DFT results

r2SCAN+rVV10 with HSE06 band edges gives a cubic Ge(111)/trigonal CaMg2N2(0001) junction a valence offset (film less substrate) of 1.13 eV and a conduction offset (film less substrate) of -1.51 eV.
r2SCAN+rVV10 with HSE06 band edges gives an orthorhombic Bi2SiO5(110)/chalcopyrite MgGeAs2(110) junction a valence offset (film less substrate) of -2.68 eV.
DFT-HSE06 predicts that a tetragonal AlInP2(112) [zincblende (110)]/tetragonal AlGaAs2(112) [zincblende (110)] junction, lattice match 2 (remark: not checked against measurements) has a valence offset (film less substrate) of -0.39 eV and a conduction offset (film less substrate) of 0.03 eV.
r2SCAN+rVV10 with HSE06 band edges predicts that a β-SiB3(110)/wurtz-kesterite Ag2ZnSiS4(010) junction has a valence offset (film less substrate) of 0.39 eV and a conduction offset (film less substrate) of -0.40 eV.